Cu$_{4}$BaSe$_{3}$ in Cmcm / HSE06 / calculated minimum direct band gap: 1.60 eV